Simulation summary

a free-standing (110) film of 6 cation layers cut from rutile (P42/mnm) TiO2, 2×1 cell, bare, doped with 1 N for O and 1 F for O per 38 Å² cell, dopants in the outermost cation layer | one-shot HSE06 on r²SCAN+rVV10 orbitals and geometries (remark: not checked against measurements; the k-mesh can miss a band edge) | dopant-side surface ionization potential: 7.55 eV | ionization potential on the side away from the dopants: 7.84 eV